a mean-field microkinetic model on r2SCAN+rVV10//rev-vdW-DF2 (worse than guessing on published processes) gives three-step thermal Mo ALD on Mo(110) (molybdocene dihydride, then NH3, then H2) (doses: 10 Pa for 2 s then 100 Pa for 10 s then 100 Pa for 10 s, with 5 s purges) (remark: this model missed its lab check; the model has no sink for the precursor's carbon, so any that stays limits growth; no growth of Mo, with solid C favoured; that may be false, as this functional puts deposition too far uphill) a net per-cycle Mo growth at 100 °C of 0.00 atoms/nm² and a net per-cycle Mo growth at 200 °C of 0.00 atoms/nm².

a mean-field microkinetic model on r2SCAN+rVV10//rev-vdW-DF2 (worse than guessing on published processes) predicts that thermal ALD of Mo3Si on Si-terminated Mo3Si(110) from MoH2Cp2, then Si3H8 (doses: 10 Pa for 2 s then 100 Pa for 10 s, with 5 s purges) (remark: this model missed its lab check; growth from the precursor alone may be false; the model has no sink for the precursor's carbon, so any that stays limits growth; no growth of Mo3Si, with solid C favoured; that may be false, as this functional puts deposition too far uphill) has a net per-cycle Mo growth at 300 °C of 0.00 atoms/nm² and a net per-cycle Si growth at 300 °C of 0.00 atoms/nm².